We ran r2SCAN meta-GGA on MgLa₃O [Pmmm, #47] and found that its unit-cell parameter a is 3.761 Å, its lattice parameter b is 5.033 Å, its c-axis lattice parameter is 7.269 Å, its ρ is 5.515 g/cm³ and its average nearest-neighbour interatomic distance is 2.767 Å.